DFT results

[r2SCAN+rVV10] α-cristobalite SiO2(101) surface with 4.9 single silanol groups per nm², band of the C-C stretch of CH bonded to two C and Ru (mixed with the bend of CH bonded to two C and Ru; the lower in wavenumber of 2 such; 2 modes per cell) at the reacting site after the step O-H* + Ru(EtCp)(dmpd) → O-Ru(EtCp)* + Hdmpd (dmpd = 2,4-dimethylpentadienyl), cell covering 1.6 square nanometres (remark: the product may have lower forms): relative contribution of the named vibration to the band = 46 %